Simulation summary

| compound | space group | case | functional | remark | result |
|---|---|---|---|---|---|
| HgPb$_{3}$Te$_{4}$ | P4/mmm | under 4 GPa | vdW-DF-cx | doubtful: the average over energy may be far from the value at the Fermi level itself, and can even change the other way | density of states within about 0.2 eV of the Fermi level 0.283 states/eV per atom |
| Al$_{3}$CuNiPdZr$_{3}$ | P$\bar{6}$ | +1.5% biaxial strain parallel to (11$\bar{2}$0) | r²SCAN+rVV10 | - | density of states within about 0.2 eV of the Fermi level 0.548 states/eV per atom; energy relative to the unstrained cell 5.115 meV/atom; mean in-plane stress, positive in tension 3.106 GPa |